Task: estimate the r²SCAN+rVV10 result for the band of the symmetric C-H stretch of CH3 bonded to C (mixed with the antisymmetric C-H stretch of CH2 bonded to C and N; 3 modes per cell) at the reacting site after the step O-H* + Hf(NEtMe)4 → O-Hf(NEtMe)3* + HNEtMe on hydroxylated α-cristobalite SiO$_{2}$(101) (single silanols, 4.9 OH/nm²) (1.6 nm² cell) (remark: the product may have lower forms).
Answer: mean bond distance of the stretching bonds 1.094 Å and Cartesian spring constant between the bonded atoms along the internuclear axis 29.6 eV/Å²